Simulation summary

| Compound | Symmetry | Theory | V/N [Å3/atom] |
|---|---|---|---|
| Cu2InAlO4 | Imm2, No. 44 | PBE | 12.2 |
| Ga2NP | P3m1, No. 156 | PBEsol | 15.5 |
| InAl2P2As | Imm2, No. 44 | PET-OMat-S (machine-learned potential) | 23.4 |
| B4NPAs2 | Pmm2, No. 25 | GFN1-xTB (tight binding) | 14.5 |